compound & symmetry & case & method & result \\
\hline
Ta2TiMoC2 & P3m1 & W substituting for Ti, 1 in 4 & SevenNet-0 (machine-learned potential) & substitutional energy 0.6 eV \\
InNbO4 & P2/c & - & GGA-PBEsol & formation enthalpy -2.4 eV atom⁻¹ \\